Calculations on the removal of one surface atom as SiBr(g) on pristine (2×2) adatom–rest-atom Si(111) slab after HBr adsorption at 2.0 per nm² (1.53 nm² supercell) with rev-vdW-DF2//r2SCAN+rVV10 (remark: not checked against measurements; a rebuilt layer, which a real surface needn't reach; an upper bound) yield a lowest removal energy found among the sites, with any ligands supplied by the surface of 4.62 eV.
Calculations on a Ga atom (bonded to 5 O; 2.66 Å from the defect) at an O vacancy with one H 3.6 Å away (charge -1; as H on metal; the missing O was bonded to 1 In, 2 Ga and 1 Zn; the metals nearest to the vacant site are Ga at 1.3 Å, In at 1.7 Å, Zn at 2.7 Å, Ga at 3.1 Å and Zn at 3.3 Å) in a-InGaZnO (In:Ga:Zn = 2:1:3) with r2SCAN (remark: not checked against measurements; a learned potential made the glass; metals trap two of the electrons, and in HSE06 such forms are almost never as stable as charge +1; without the cell's charged background, about 0.2 eV higher per unit of positive charge; with the core hole its sign may differ) yield an initial-state ΔBE(Ga 1s) vs. the Ga mean in the defect-free film of -0.30 eV and an initial-state Ga 1s core-level shift (CLS) from the same atom's binding energy in the pristine structure of -0.21 eV.
With LAK on r2SCAN geometries, we obtain for a Ga atom (bonded to 5 O; 3.23 Å from the defect) at interstitial H (charge -1; as a hydroxyl; nearest metals Ga at 2.4 Å, Ga at 2.4 Å, Zn at 2.6 Å, Ga at 3.2 Å and Ga at 3.3 Å) in InGaZnO4 quenched into the amorphous state at 3 K ps⁻¹ (remark: such values missed their lab check; a learned potential made the glass; it may ionize in a larger cell; metals trap two of the electrons, and in HSE06 such forms are almost never as stable as charge +1; the sign means little, as η is near 1) a ⁷¹Ga quadrupole coupling C_Q (eQV_zz/h) of -15.4 MHz.
With RPBE, we obtain for Na impurity at the coincidence interface of (111)-oriented Cu and (0001)-oriented Ru (interfacial solute density of one atom per 0.72 nm², 13:12 surface cells in coincidence at 16.1°, ruthenium layer strained by -2.7% and -2.7%) (remark: the same calculation in r2SCAN missed its lab check; an idealized interface, with no sites tried inside the Ru; the conductor would break within itself first) a Rice-Wang strengthening energy per solute atom (positive = strengthening, negative = embrittling), solute remaining on the Ru surface of -2.19 eV.
Calculations on a substitutional osmium impurity at the titanium site in rutile TiO2 (space group No. 136) (N↑ − N↓ equivalent to 2 μB at q = 0 and 1 μB at q = -1) with HSE06 (remark: depends on the cell's size; such energies were too low in their lab check) yield a vertical excitation energy from the defect level to the CBM, initial charge state -1 of 1.33 eV.
Calculations on the reaction Mo(HN(CH3)2)(N(CH3)2)2(NH2)* → Mo(N(CH3)2)2(NH2)* + HN(CH3)2* on Mo/N-terminated β-Mo2N(001) with harmonic transition-state theory on RPBE//rev-vdW-DF2 (remark: the program warned about an electronic state; only an estimate, as no saddle converged) yield a log10(kf/s⁻¹) at 200 °C of 8.3, a log10(kf/s⁻¹) at 300 °C of 9.2, a log10(kf/s⁻¹) at 400 °C of 9.9 and a log10(k_rev/s⁻¹) at 300 °C, per site at unit coverages of -0.7.
Calculations on an O atom (neighbours In at 2.08 Å (which has 5 O), In at 2.12 Å (3 O), In at 2.15 Å (6 O); 2.79 Å from the defect) at an O vacancy (charge 0; the missing O was bonded to 3 In; nearest metals In at 1.8 Å, In at 2.0 Å, In at 2.6 Å, In at 3.5 Å and In at 3.8 Å) in a-In2O3 with LAK ΔSCF on r2SCAN geometries (remark: not checked against measurements; a learned potential made the glass; the structure isn't a minimum in HSE06) yield a XPS chemical shift ΔEb of the O 1s level relative to its mean in the defect-free film of -0.31 eV.
With PBE0-D3(BJ) on r2SCAN+rVV10 geometries, we obtain for the reaction Si-O + NH3 → Si-NH2 + H-O of one molecule with one Si-O bond in CaMgSi2O6 (amorphous) (at one 1.6 Å bond picked as typical, with the attacked Si bonded to 4 O, and the leaving O to 1 Si, 1 Mg and 1 Ca at angles of 118° and 144° to the bond) (remark: not checked against measurements; a learned potential made the glass; other bonds change too; the search is unsure in glasses with a metal) a pre-reactive complex energy relative to the separated reactants (free molecule and empty glass) of 0.52 eV.
Calculations on SiH3Cl adsorbed at 5.7 Cl nm⁻² precoverage on the Ni-terminated δ-Ni2Si(100) surface (axes b<a<c) (supercell area of 1.05 nm²) with optB88-vdW//rev-vdW-DF2 (remark: the same calculation in rev-vdW-DF2 missed its lab check on clean surfaces; the layer rearranges into a higher form than its reference, and a lower one may exist) yield a binding energy to the surface (negative if bound) of -1.32 eV.
With r2SCAN on HSE06 geometries, we obtain for the complex formed by a substitutional magnesium impurity at the gallium site and hydrogen in an interstitial position in zinc-blende GaAs (space group No. 216) (charge -1, spin 1/2, about Cs symmetry, nucleus: Mg with 1 H at 2.08 Å and 4 As at 2.53 to 2.58 Å, part of the defect, 2.08 Å from the atom with the most spin) (remark: this charge is never the stable one; not fully relaxed) an e²qQ/h for ²⁵Mg of 4.30 MHz and a Voronoi atomic spin population ρ of 0.029 electrons.
With r2SCAN+rVV10//rev-vdW-DF2, we obtain for CoCl adsorbed on the I-precovered (5.1 nm⁻²), Co/Si-terminated CoSi(100) surface (supercell area of 1.17 nm²) (remark: the same calculation in rev-vdW-DF2 missed its lab check on clean surfaces; the energy of spin polarization is rev-vdW-DF2's; the search may have missed a lower arrangement of the layer; the slab's lower magnetic state isn't used) an energy of formation from Co(s), HCl(g) and H2(g) of -0.29 eV and an adsorption energy relative to that on the clean surface (positive = destabilized) of 0.38 eV.
Calculations on those unreacted O-H bonds that were held in place (5 per cell) around the step O-H* + Ru(EtCp)(dmpd) → O-Ru(dmpd)* + EtCpH (dmpd = 2,4-dimethylpentadienyl) on α-cristobalite SiO2(101) surface with 4.9 single silanol groups per nm² (1.6 nm² surface cell) with finite-field PBEsol (remark: not checked against measurements; each bond is taken as a local mode) yield a total IR intensity of their stretching modes before the reaction step (electric field normal to the surface) of 35 km/mol.
With r2SCAN, we obtain for an O atom (neighbours Ga at 1.85 Å (which has 5 O), Zn at 1.97 Å (4 O), In at 2.20 Å (6 O), In at 2.58 Å (6 O)) in amorphous In-Ga-Zn oxide (In:Ga:Zn = 2:1:2) (defect-free, quenched sample 6) (remark: not checked against measurements; a learned potential made the glass) an initial-state ΔBE(O 1s) vs. the O mean in the defect-free film of -0.47 eV.
Calculations on a substitutional carbon impurity at the hafnium site in polar orthorhombic HfO2 (space group No. 29) with r2SCAN with HSE06 band edges (remark: a further charge may be stable) yield a q_max (stable charge states) of 3 e.
With harmonic transition-state theory on optB88-vdW//rev-vdW-DF2, we obtain for the reaction Al(CH3)2Cl* → Al(CH3)2* + Cl* on Al/Ir-terminated IrAl(110) precovered with 7.8 Cl per nm² (supercell area of 1.02 nm²) (remark: the same calculation in rev-vdW-DF2 missed its lab check on clean surfaces' barriers; the surface itself rearranges; the layer rearranges into a higher form than its reference, and a lower one may exist; an adsorbed state may be short-lived; it may split as it lands; no saddle was found on the path; may be too fast, as any rise to the separated fragments isn't counted; the reactant is unbound in this method, so this means little) a log10(kf/s⁻¹) at 200 °C of 2.4, a log10(kf/s⁻¹) at 300 °C of 4.5 and a log10(kf/s⁻¹) at 400 °C of 6.0.
With optB86b-vdW on r2SCAN geometries, we obtain for a substitutional rhodium impurity at the aluminum site in tetragonal Ru2Al3 (space group No. 139) (lowest of the nonequivalent sites, elemental-reference or zero-vacancy-energy bounds for the rich limits, equilibrium with other compounds disregarded) (remark: not checked against measurements) a heat of solution of bulk rhodium at the Ru-rich limit of 0.60 eV and a heat of solution of bulk rhodium at the Al-rich limit of 1.72 eV.
Calculations on an O atom (bonded to 1 In and 2 Ga at 1.84 to 2.12 Å) in amorphous oxide of In and Ga in the atomic ratio 1:2 (quenched, defect-free, sample ID 5) with LAK on r2SCAN geometries (remark: such values missed their lab check; a learned potential made the glass) yield a C_Q (e²qQ/h) of ¹⁷O of 4.66 MHz.
With G0W0@ωB97X-D3(BJ)//ωB97X-D3(BJ), we obtain for gaseous BCl2(OEt) (name: dichloro(ethoxy)borane) an EB of occupied level 7 (numbered from the HOMO, degenerate levels grouped) of 13.7 eV, an EB of occupied level 8 (numbered from the HOMO, degenerate levels grouped) of 14.4 eV, an EB of occupied level 9 (numbered from the HOMO, degenerate levels grouped) of 15.0 eV, an EB of occupied level 10 (numbered from the HOMO, degenerate levels grouped) of 15.7 eV, an EB of occupied level 11 (numbered from the HOMO, degenerate levels grouped) of 16.4 eV and an EB of occupied level 12 (numbered from the HOMO, degenerate levels grouped) of 17.1 eV.
Calculations on Ti on Ni's site in Ni3Si (space group Pm-3m) with PBEsol on r2SCAN geometries (remark: not checked against measurements) yield a dissolution energy of Ti with elemental bulk Ti and Ni as reference states of -0.02 eV.
Calculations on one impact of a neutral 50 eV Ar atom on clean TiN(100) (incident at 30° from the normal, on a line that passes 0.06 Å from N at the top and 1.98 Å from Ti 0.2 Å below the top, slab at 0 K, depths below the host's highest atom, negative above it) with r2SCAN molecular dynamics (remark: one trajectory, not a mean) yield a ΔE_pot at 0.8 fs of -0.03 eV, a ΔE_pot at 5 fs of -0.04 eV, a ΔE_pot at 9.2 fs of -0.01 eV, a ΔE_pot at 13.4 fs of 0.45 eV, a ΔE_pot at 17.6 fs of 3.29 eV and a ΔE_pot at 22.1 fs of 11.88 eV.
With r2SCAN ΔSCF on r2SCAN+rVV10 geometries, we obtain for a C atom (bonded to O and 2 C) of intact adsorbed hexafluoroacetylacetone (enol) on a-Si2N2O whose surface holds 1.7 NH2, 3.4 OH and 3.4 NH per nm² (surface coverage 0.85 nm⁻²) (remark: its lab check passed, but had no case like this; one small patch, and a learned potential made the glass; the surface is metastable, as it has a lower form; at best metastable, as a reacted form is lower) a C 1s binding energy (referenced to the vacuum level of the adsorbate-free surface, calibrated to one measured line) of 292.06 eV.
Calculations on substitutional selenium in diamond (C) (N↑ − N↓ equivalent to 0 μB at q = +2 and 1 μB at q = +1) with HSE06 (remark: the carrier changes its orbital on the way; such barriers missed their lab check, and real ones can be far lower) yield a ΔEb for e⁻ capture (Marcus), initial charge state +2 of 1.37 eV and a Marcus-theory energy barrier to hole capture, initial charge +1 of 2.29 eV.
With rev-vdW-DF2, we obtain for the band of the rock of CH3 bonded to N (mixed with the antisymmetric N-C stretch of CH3 bonded to N; the 3rd highest in wavenumber of 3 such; 2 modes per cell) at the reacting site after the step SiMe3(NMe2) → SiMe3* + NMe2* on W(110), with half a layer of O in threefold hollows (2×1) (1.1 nm² cell) (remark: such values missed their lab check in r2SCAN+rVV10; the product may have lower forms) an intensity-weighted average harmonic wavenumber of 1068 cm^-1.
With HISS, we obtain for a Si vacancy near the interface of SiO2 on Si0.75Ge0.25(001) strained to Si (3.5 Å into the Si0.75Ge0.25 from interface 1, at a site bonded to 1 Ge + 3 Si, Fermi level at the VBM of Si0.75Ge0.25, against Si) (remark: one site in one model; a nearby site is lower; a lower state of another sort isn't counted; includes a wider rearrangement of the stack; not checked against measurements) a defect formation energy in charge state 0 of 4.40 eV.
Calculations on a 6-atom Bi cluster on Mo(110), with half a layer of O in threefold hollows (2×1) (unreacted with the surface) with PBEsol (remark: the same calculation in r2SCAN+rVV10 missed its lab check; a larger cell may hold a lower, longer shape; the flat form isn't level) yield an energy of the heaped or upright form relative to the flat-lying form of 0.50 eV.
With HSE06 on r2SCAN geometries, we obtain for an H atom (neighbours Ga at 1.69 Å (which has 4 O), In at 2.03 Å (4 O); nearest O at 2.53 and 2.54 Å) at an O vacancy with one H 4.3 Å away (charge -1; as H on metal; the missing O was bonded to 1 In and 2 Ga; the metals nearest to the vacant site are Ga at 1.6 Å, Ga at 1.7 Å, In at 1.8 Å, Ga at 2.7 Å and Ga at 4.2 Å) in amorphous oxide of In and Ga in the atomic ratio 1:1 (remark: such values missed their lab check, which had only other elements; a learned potential made the glass; metals trap two of the electrons, and in HSE06 such forms are almost never as stable as charge +1) a ²H quadrupole coupling constant C_Q of 0.076 MHz and an asymmetry parameter of the nuclear quadrupole interaction of 0.07.
Calculations on a substitutional lead impurity at the indium site in zinc-blende InAs (charge state +1) with r2SCAN (remark: the host's gap nearly or wholly closes in this functional) yield a Pb–As bond-stretching force constant (4 nearest As neighbours) of 5.0 eV/Å².
With RPBE//rev-vdW-DF2, we obtain for the surface reaction CH3CH2C(O)CHCCCH* + O* ⟶ CH2CH2C(O)CHCCCH* + OH* on the Ir(100) slab (remark: a lower path, on which other bonds change too, may exist) an activation energy relative to the separately adsorbed reactants of 1.62 eV.
With HSE06 on r2SCAN geometries, we obtain for an O atom (bonded to 1 Ga and 2 Zn; to 2 Ga and 1 Zn without the defect; 3.95 Å from the defect) at an O vacancy (charge +2; the missing O was bonded to 3 Ga; nearest metals Ga at 1.7 Å, Ga at 1.9 Å, Ga at 2.5 Å, Ga at 3.3 Å and Zn at 3.3 Å) in amorphous Ga-Zn oxide (Ga:Zn = 2:1) (remark: such values missed their lab check; a learned potential made the glass; includes a lasting rearrangement of the glass) a C_Q (e²qQ/h) of ¹⁷O of 5.85 MHz.
With PBEsol on r2SCAN+rVV10 geometries, we obtain for a freestanding (010)-oriented ZrO2 thin film 6 cation layers thick, cut from the ferroelectric orthorhombic Pca2_1 phase (polar axis c, 2×1 cell, bare, doped with 2 N for O and 1 O vacancy per 54 Å² cell, dopants in the outermost cation layer) (remark: not checked against measurements) a N dopant formation energy with NH3 as the source and H2O as the sink of 2.314 eV per N and a doping-induced change in the vacuum level difference (dopant-side surface minus opposite surface) of -0.97 eV.
With rev-vdW-DF2//r2SCAN+rVV10, we obtain for the etch reaction PbF2(s) + NH3(g) → PbF2(NH3)(g) of PbF2(s) (space group Fm-3m) (remark: only r2SCAN+rVV10 has a lab check's verdict) an overall reaction energy per removed atom of 1.41 eV.
Calculations on D1a WNi4 with r2SCAN+SOC + Boltzmann transport (remark: the same calculation in r2SCAN missed its lab check) yield an electron-phonon resistivity at 373 K along [100] of 47.0 μΩ cm, an electron-phonon resistivity at 373 K along [001] of 25.1 μΩ cm and a ρph,avg at 373 K (average over directions) of 36.4 μΩ cm.